Calculations on the neutral point defect V_{N} in Ce₂ZnZr₅N₁₀ in Cm with DFT (r2SCAN) yield a change of the net moment by a vacancy of 0.00 μB.